First-principles data

Calculations on an O atom (bonded to 4 In; 3.16 Å from the defect) at interstitial H (charge -1; as H on metal; nearest metals In at 1.8 Å, In at 2.3 Å, Ga at 3.2 Å, Zn at 3.5 Å and Ga at 3.5 Å) in InGaZnO$_{4}$ in a low-density amorphous state at 5.53 g/cm³ with DFT-r2SCAN (remark: such values missed their lab check; a learned potential made the glass; usually not the lowest form at this charge) yield a ¹⁷O quadrupolar coupling constant C_Q of 2.67 MHz and an asymmetry η$_{Q}$ of the quadrupole coupling tensor of 0.82.